According to r²SCAN+rVV10, a surface O atom (bonded to 2 Al, and to Ga of the adsorbate; accepting an H bond from O; level with the adsorbate-free surface's top heavy atom) beside the adsorbed product of the step O-H* + GaMe3 → O-GaMe2* + CH4 on α-Al2O3 (0001) (hydroxylated, bridging OH: 15.3 nm⁻²) (surface concentration Γ = 0.73 nm⁻²) (remark: the product may have lower forms) has a shortest O–Al bond of 1.80 Å, a length of the longest oxygen–aluminum bond of 1.90 Å, a r(O_surf–Ga_ads) of 1.87 Å and a H-bond distance as acceptor, measured to the H on the donor O of 2.19 Å.